First-principles data

compound  theory  remark  result
R-3 ZnPtF6(01-12) on P-3m1 MgCl2(0001)  r2SCAN+rVV10  -  work of separation per unit area 0.140 J/m²; smallest cross-interface atomic separation 2.73 angstrom; interface dipole 0.0309 eV
film of fcc Ag(111) on CdSb-type ZnAs(100)  r2SCAN+rVV10  this method failed a lab check: work of separation  work of separation per unit area 1.16 J/m²
film of orthorhombic SrCaSn(100) on hexagonal LiO(0001)  r2SCAN+rVV10  -  work of separation per unit area 3.38 J/m²; smallest cross-interface atomic separation 2.11 angstrom; interface dipole 0.978 eV
Im-3m Li(110) on Cmcm CaAg(001)  r2SCAN+rVV10  -  work of separation per unit area 1.20 J/m²; smallest cross-interface atomic separation 2.72 angstrom; work function difference (Li minus CaAg) 0.142 eV
film of rock-salt LuN(100) on hexagonal MoSe$_2$(0001)  r2SCAN+rVV10  -  work of separation per unit area 0.578 J/m²; smallest cross-interface atomic separation 3.10 angstrom; interface dipole -0.602 eV
film of hexagonal Mg(0001) on hexagonal Hf$_5$Si$_3$(10-10)  r2SCAN+rVV10  -  work of separation per unit area 2.40 J/m²; smallest cross-interface atomic separation 2.66 angstrom; work function difference (Mg minus Hf$_5$Si$_3$) 0.137 eV
film of FeB-type ZrGe(001) on 1T'-MoTe$_2$(001)  r2SCAN+rVV10  -  work of separation per unit area 0.833 J/m²; smallest cross-interface atomic separation 2.79 angstrom; work function difference (ZrGe minus MoTe$_2$) -0.923 eV
film of hexagonal Mg(10-10) on cubic MgAu(110)  r2SCAN+rVV10  -  work of separation per unit area 1.64 J/m²; smallest cross-interface atomic separation 2.65 angstrom; work function difference (Mg minus MgAu) -0.503 eV